GGA-PBEsol predicts that Cd3Zn2Te5 (Cm) (-0.8% biaxial strain in the (100) plane) has a V/N of 31.0 Å³/atom.

PET-OMat-S (machine-learned potential) gives KOsO3 (Pm-3m) a vL (polycrystal) of 6.367 km/s, a polycrystalline transverse sound velocity of 3.527 km/s and a ΘD (elastic) of 509.2 K.